DFT results

| crystal | case | theory | remark | per-cell infrared absorption intensity for light polarized normal to the surface [km/mol] |
|---|---|---|---|---|
| bare Si(001)-2×1 | band of the Si-H stretch of SiH3 bonded to Si (mixed with the symmetric Si-H stretch of SiH2 bonded to Ge and Si; 3 modes per cell) at the reacting site after the step Si2H6(g) → Si2H5* + H* (at neighbouring atoms of two dimers in one row (bare Si and bare Ge)), 2.4 nm² cell | rev-vdW-DF2 | not checked against measurements; the product may have lower forms | 66 |
| α-cristobalite SiO$_2$(101) slab bearing 4.9 single silanols (≡Si-OH) per square nanometer of surface | band of the symmetric Ru-C stretch of CH bonded to two C and Ru (one mode per cell) at the reacting site after the step O-H* + RuCp2 → O-Ru(C5H5)* + CpH, 1.6 nm² cell | r2SCAN+rVV10 | not checked against measurements; the product may have lower forms; less sure, as it couples to atoms that were held | 9.6 |